First-principles data

bond-breaking step CCHCHCHCHC* → CCHCHCHCC* + H* on nitrogen-precovered iridium (111), 3.9 N nm⁻², 1.03 nm² cell by RPBE//rev-vdW-DF2 (remark: not checked against measurements; the layer rearranges into a higher form than its reference, and a lower one may exist) -> reaction energy at infinite separation of the adsorbed species 0.15 eV
PtF3 adsorbed on a PtSi(011) slab (axes b < a < c), Si-terminated and precovered with 12.7 Pt per nm², 1.58 nm² cell by r2SCAN+rVV10//rev-vdW-DF2 (remark: the same calculation in rev-vdW-DF2 missed its lab check on clean surfaces; the surface itself rearranges; a bond is so stretched that an adsorbate may be little more than its pieces; the layer rearranges into a lower form than its reference; an adsorbed state may be short-lived; the layer has a lower arrangement that the search missed; the layer is metastable) -> energy of adsorption (negative = exothermic) -4.49 eV
amorphous In-Zn oxide (In:Zn = 5:1), O atom (bonded to 3 In and 2 Zn at 2.09 to 2.61 Å), defect-free, quenched sample 3 by LAK on r2SCAN geometries (remark: such values missed their lab check; a learned potential made the glass) -> electric quadrupole coupling constant C_Q of the O-17 nucleus 1.89 MHz
IGZO (P2/m), Hf–O defect pair (Hf_In–O_i), with its cations ordered, on the In site with 6 O neighbours at a mean 2.19 Å, net spin 1 μB at charge +2 and 0 μB at charge +1 by HISS + one-dimensional multiphonon theory with HSE06 coupling (remark: other routes probably dominate; such values missed their lab check badly, and real capture can be far faster) -> direct NMP electron capture cross section, 300 K, charge state +2 2.7e-21 cm²